DFT results

Ti-alloyed polar Pca2₁ Hf₀.₅Zr₀.₅O₂ with Ti on 6.25% of cation sites, film orientation (111), -1% biaxial strain, Hf₁₅Zr₁₅Ti₂O₆₄ simulation cell, one quasi-random structure / r2SCAN+rVV10 / volume per cation 32.80 Å^3 / d_polar, anion average, referenced to fluorite sites 0.294 Å / σ∥ (mean in-plane stress, tensile positive) -4.1 GPa
zinc blende GaN doped with 33.3% Y on the cation sites, stress-free, Ga₃₂Y₁₆N₄₈ SQS supercell, one configuration / r2SCAN+rVV10 / volume per cation 26.56 Å^3
antipolar Pbca phase of HfO₂ with 6.25% Ti substitution on the cation sublattice, in-plane lattice fixed to the polar phase's (111) plane at -1% biaxial strain, most stable orientation of this phase, one Hf₃₀Ti₂O₆₄ special quasirandom structure / r2SCAN+rVV10 / volume per cation 32.29 Å^3 / σ∥ (mean in-plane stress, tensile positive) -3.1 GPa
antipolar Pbca phase of ZrO₂ with 3.12% cation-site Sc and 1.56% anion-site F substitution, stress-free, Zr₃₁ScO₆₃F SQS supercell, one configuration / r2SCAN+rVV10 / volume per cation 33.63 Å^3
Gd-doped m-HfO₂ (P21/c), 6.25 cat% Gd, with 1.56% compensating O vacancies, in-plane lattice fixed to the polar phase's (111) plane at -2% biaxial strain, most stable orientation of this phase, one Hf₃₀Gd₂O₆₃ special quasirandom structure / r2SCAN+rVV10 (remark: the monoclinic phase is strongly distorted) / volume per cation 34.36 Å^3 / σ∥ (mean in-plane stress, tensile positive) -2.1 GPa
wurtzite ZnO with Mg on 25% of the cation sites, with the dopants filling adjacent basal planes in turn, stress-free, Zn36Mg12O48 cell, uniform polarization reversal through the layered hexagonal structure / r2SCAN+rVV10 / transition-state volume per cation 22.52 Å^3 / (c/a)_TS 1.327 / computed bandgap energy (at the transition state) 1.80 eV
antipolar Pbca-ZrO₂ with 6.25% of the host cations replaced by aluminum and 1.56% of the oxygen sites left vacant to compensate, in-plane lattice fixed to the polar phase's (001) plane at -2% biaxial strain, most stable orientation of this phase, one Zr₃₀Al₂O₆₃ special quasirandom structure / r2SCAN+rVV10 / volume per cation 33.35 Å^3 / σ∥ (mean in-plane stress, tensile positive) 0.3 GPa
Lu-substituted polar orthorhombic Hf₀.₅Zr₀.₅O₂ with Lu on 6.25% of cation sites and 1.56% of the O sites vacant to compensate it, 0 GPa, one Hf₁₅Zr₁₅Lu₂O₆₃ quasirandom supercell, spatially uniform +P to −P switching, cross-plane oxygen motion through Pbcm / r2SCAN+rVV10 / transition-state volume per cation 32.97 Å^3 / computed bandgap energy (at the transition state) 3.70 eV